Simulation summary

monoclinic TaAgTl2S4 in C2/c by PBEsol, on the structure from r²SCAN+rVV10 -> electronic permittivity in PBEsol 6.71
MnSiF6 in P-31c by PBEsol, on the structure from r²SCAN+U -> electronic permittivity in PBEsol 2.25